Calculated properties

r2SCAN+rVV10 predicts that TaVC2 (P4/mmm) (remark: doubtful: it includes the strain energy of another functional's geometry) has a mixing energy relative to TaC and VC in the Fm-3m structure of 49.34 meV/atom.